Simulation summary

bare (0001)-oriented Ru, band of the symmetric Ru-O stretch of O bonded to three Ru (2 modes per cell) at the reacting site after the step O2 → O* + O* (O2 dissociates at its O-O bond), 1.0 nm² supercell | PBEsol (remark: not checked against measurements; the product may have lower forms) | I_IR per cell (E ⊥ surface) 6.8 km/mol
otherwise H-covered Si(001)-2×1, band of the bend of GeH bonded to Ge and two Si (2 modes per cell) at the reacting site after the step AsH3(g) → AsH2* + H* (at the two atoms of one dimer (bare Ge and bare Ge)), 2.4 nm² cell | rev-vdW-DF2 (remark: not checked against measurements; the product may have lower forms) | I_IR per cell (E ⊥ surface) 0.2 km/mol
aminated monoclinic HfO2(001), with 3.8 bridging NH2 and 3.8 bridging OH per nm², band of the wag of NH2 bonded to two Hf (mixed with the twist of NH2 bonded to two Hf; 4 modes per cell), 1.1 nm² cell | PBEsol (remark: not checked against measurements; rough, from few k-points) | sum of the two in-plane components of the infrared intensity per cell 930 km/mol
otherwise H-covered Ge(110), band of the antisymmetric Si-Cl stretch of Cl bonded to Si (one mode per cell) at the reacting site after the step SiH2Cl2(g) → SiHCl2* + H* (at two bonded surface atoms (bare Ge and bare Ge)), 1.4 nm² cell | PBEsol (remark: not checked against measurements; the product may have lower forms) | I_IR per cell (E ⊥ surface) 0.0 km/mol
Q³ α-cristobalite SiO2(101) surface (4.9 SiOH nm⁻²), band of the skeletal bend at C bonded to Mo and O (mixed with the skeletal bend at Mo bonded to five C and O; antisymmetric Mo-C stretch of C bonded to Mo and O; the 4th highest in wavenumber of 4 such; 5 modes per cell) at the reacting site after the step Mo(CO)6 → Mo(CO)5* + CO, 1.6 nm² supercell | r2SCAN+rVV10 (remark: not checked against measurements; the product may have lower forms; less sure, as it couples to atoms that were held) | I_IR per cell (E ⊥ surface) 4.5 km/mol
hydroxylated α-Al2O3(0001), with 15.3 bridging OH per nm², band of the bend of OH bonded to two Al (mixed with the bend of CH bonded to two C and Hf; the 2nd highest in wavenumber of 4 such; 2 modes per cell) at the reacting site after the step O-H* + Hf(MeCp)2Me(OMe) → O-Hf(MeCp)2(OMe)* + CH4, 1.4 nm² cell | rev-vdW-DF2 (remark: not checked against measurements; the product may have lower forms) | I_IR per cell (E ⊥ surface) 57 km/mol
β-Si3N4(0001) with 6.0 NH2 and 6.0 NH per nm², band of the bend of NH bonded to Hf and Si (one mode per cell) at the reacting site after the step N-H* + Hf(MeCp)2Me(OMe) → N-Hf(MeCp)2(OMe)* + CH4, 1.5 nm² cell | r2SCAN+rVV10 (remark: not checked against measurements; the product may have lower forms) | I_IR per cell (E ⊥ surface) 79 km/mol
bare (111)-oriented Cu, band of the C-C stretch of CH bonded to two C (mixed with the C-C stretch of CH bonded to two C and Cu; the 2nd highest in wavenumber of 3 such; one mode per cell) at the reacting site after the step aniline → NHPh* + H* (aniline dissociates at a bond to H), 0.9 nm² supercell | r2SCAN+rVV10 (remark: not checked against measurements; the product may have lower forms) | I_IR per cell (E ⊥ surface) 0.1 km/mol